Calculated properties

In the lab, NaVO3 (β, metamunirite, Pnma) shows a density of 2.877 g/cm³ (synthetic, specific gravity).
Q: What does DFT (r2SCAN) give for sodium metavanadate (R-3c, rhombohedral)?
A: The density is 4.02 g/cm³ and the cohesive energy is 5.20 eV/atom.

Q: What does hybrid DFT (HSE06) give for Ba4PbTe4S (R3m)?
A: The calculated band gap is 2.37 eV.

Q: What does DFT (r2SCAN) give for HTaW7 (Pmm2, orthorhombic)?
A: The volume is 14.6 Å³/atom.

Q: What does DFT (r2SCAN) give for MoO6Rb4 (C2, monoclinic)?
A: The density is 3.57 g/cm³, the energy above competing phases is 54 meV/atom and the cohesive energy is 4.14 eV/atom.

Measurements on OsO2 (P42/mnm) find a cohesive energy of 5.47 eV per atom (heats of formation). Measurements on OsO2 (tetragonal, P42/mnm) find a density of 11.37 g/cm³ (294 K).
Task: estimate the DFT (r2SCAN) result for osmium dioxide (P21/c, monoclinic).
Answer: density 11.80 g/cm³, cohesive energy 5.64 eV/atom and states at Fermi level 0.211 per eV per atom

Task: estimate the r2SCAN+rVV10 result for CsPd2Hg3 (P6/mmm).
Answer: volume 25.1 Å³/atom

Q: What does DFT (r2SCAN) give for IrY4 (Pbcm, orthorhombic)?
A: The energy of formation is -0.45 eV/atom.

Task: estimate the hybrid DFT (HSE06) result for BrCl3I3P (P21/m, monoclinic).
Answer: calculated band gap 2.21 eV